We ran DFT-PBEsol on trigonal Sn<sub>3</sub>Cd<sub>3</sub>Se<sub>5</sub>Te [P3m1, No. 156] and found that its theoretical density is 6.752 g/cm³, its avg. NN distance r<sub>NN</sub> is 2.886 Å, its a-axis length is 4.150 Å, its c lattice constant is 20.05 Å and its average distance from the Cd site to its 6 nearest neighbors is 2.865 Å.

When cubic Ba<sub>2</sub>CoOsO<sub>6</sub> [Fm-3m, No. 225] is calculated with DFT (LDA), the mean density of states in a window of roughly ±0.2 eV centred on E<sub>F</sub> is 0.829 states/eV per atom, the electron spin polarization in an energy window around E<sub>F</sub> is 21.25 % and the maximum atom-resolved spin moment is 2.547 Bohr magnetons.

When monoclinic BaCaMn<sub>4</sub>As<sub>4</sub> [Pm, No. 6] (+2% equibiaxial strain in (001), other strain components zero) is calculated with PBEsol+DMFT, the largest persistent d-electron local moment in the paramagnet is 3.421 Bohr magnetons and the max. instantaneous d moment is 3.605 Bohr magnetons.

When monoclinic HfMnAu<sub>6</sub> [C2/m, No. 12] (uniaxially strained by +3.6% along [010]) is calculated with DFT-HSE06, the total magnetic moment per atom is 0.6 μ_B/atom.

When orthorhombic BaSr<sub>3</sub>SeTe<sub>3</sub> [Amm2, No. 38] ((010) biaxial strain, ε = +1%) is calculated with DFT-r2SCAN, the computed smallest valence-to-conduction band gap at the same k-point is 2.149 eV.

We ran LAK on rhombohedral YGaN<sub>2</sub> [R-3m, No. 166] and found that its hole conductivity effective mass (directional harmonic mean) is 0.749 m_0.

We ran DFT-PBEsol on a 2D form of indium(I) fluoride and found that its average in-plane Young's modulus Y<sub>2D</sub> is 16.68 N/m.

We ran DFT-HSE06 on hexagonal vanadium(II) selenide [P6<sub>3</sub>/mmc, No. 194] ((0001) biaxial strain, ε = +2%) (remark: not the ground state) and found that its maximum atom-resolved spin moment is 2.754 Bohr magnetons, its E(ε) − E(0) is 7.296 meV/atom and its direction-averaged in-plane stress σ<sub>ip</sub> (positive for tension) is 2.957 GPa.

When LuSiO [R-3m] is calculated with B3LYP, the computed bandgap energy is 1.8 eV.

When hexagonal WNi<sub>7</sub> [P-6m2, No. 187] is calculated with DFT-r2SCAN, the E<sub>f</sub> is 0.0 eV per atom.

When hexagonal Mg<sub>4</sub>Nb<sub>2</sub>O<sub>9</sub> [P6<sub>3</sub>/m, No. 176] is calculated with SevenNet-l3i5 (machine-learned potential), the bulk modulus B is 118 GPa.

We ran DFT-PBEsol on trigonal In<sub>4</sub>Ga<sub>2</sub>N<sub>3</sub>As<sub>3</sub> [P3m1, No. 156] ((0001) biaxial strain, ε = +1.5%) and found that its volume per atom is 20 Å3/atom.

We ran PET-OMat-S (machine-learned potential) on Hg3MgSe2Te2 [R3m] and found that its volume per atom is 33 Å3/atom.

When RhPt8 [I4/mmm] (-1.5% uniaxial strain along [001]) is calculated with MACE-MPA-0 (machine-learned potential), the E(ε) − E(0) is 1.199 meV/atom and the uniaxial tensile stress (negative in compression) is -1.613 GPa.

When Cd4ZnSeTe4 [Cm] is calculated with DFT-PBEsol, the G<sub>Hill</sub> is 15.92 GPa, the Hill-averaged Young's modulus is 42.68 GPa, the Poisson's ratio (Voigt–Reuss–Hill average) is 0.341, the longitudinal sound speed in the polycrystalline material is 3.364 km s⁻¹ and the polycrystalline transverse sound velocity is 1.654 km s⁻¹.

When CaAuZn [Pnma] is calculated with DFT-HSE06, the mean density of states in a window of roughly ±0.4 eV centred on E<sub>F</sub> is 0.439 states/eV per atom.

When orthorhombic molybdenum diphosphide [Cmc2<sub>1</sub>, No. 36] (at p = 3 GPa) is calculated with DFT (LDA), the volume per atom is 14 Å3/atom.

When hexagonal TiVInC [P6<sub>3</sub>mc, No. 186] is calculated with DFT-r2SCAN, the mean density of states in a window of roughly ±0.2 eV centred on E<sub>F</sub> is 0.595 states/eV per atom, the G<sub>Hill</sub> is 94.80 GPa, the Hill-averaged Young's modulus is 231.4 GPa, the C<sub>11</sub> is 249.8 GPa, the C<sub>12</sub> is 47.99 GPa and the C<sub>13</sub> is 97.52 GPa.

We ran mBJ on reidite (zirconium orthosilicate) [I4<sub>1</sub>/a, No. 88] ((110) biaxial strain, ε = +1.5%) and found that its hole conductivity effective mass (directional harmonic mean) is 1.862 m_0.

When orthorhombic Cs<sub>3</sub>AuGe<sub>4</sub> [Pmmn, No. 59] is calculated with HSE06@PBE, the computed bandgap energy is 1.3 eV.

When Na3RbK2Bi2 [P3m1] is calculated with mBEEF (remark: doubtful: the gap is so narrow that the bands may be crossed or inverted), the computed smallest valence-to-conduction band gap at the same k-point is 0.135 eV.

We ran mBJ on CS2 [Cmce] and found that its conduction-band effective mass is 2.40 m_0.

We ran DFT-PBEsol on CoPtNiSi3 [No. 25] ((100) in-plane biaxial strain of +0.5%) and found that its volume per atom is 13 Å3/atom.

We ran DFT-r2SCAN on YMn2Sn2 [I4/mmm] (remark: not the ground state) and found that its mean density of states in a window of roughly ±0.2 eV centred on E<sub>F</sub> is 0.379 states/eV per atom, its electron spin polarization in an energy window around E<sub>F</sub> is -41.63 % and its maximum atom-resolved spin moment is 3.961 Bohr magnetons.